First-principles data

Crystal  Functional  Remark  Ehrlich–Schwoebel barrier for hopping (step-descent saddle energy minus terrace saddle energy) [eV]
Pt/Pt(111), single adatom at a B-type step  RPBE  the same calculation in r2SCAN+rVV10 missed its lab check on barriers  0.071